Computed values

Compound & Symmetry & System & Method & Electronic DOS in a window of about ±0.4 eV centered on the Fermi energy [states/eV per atom] \\
\hline
tetragonal MoPd$_4$ & I4/m & neutral Pd-on-Mo antisite defect, supercell size: 30 atoms & HSE12s & 0.617 \\
tetragonal Ir$_3$ZnGa$_2$ & P4/mmm & Cd substitutional on Zn, on 1 of 4 sublattice sites & BEEF-vdW & 0.216 \\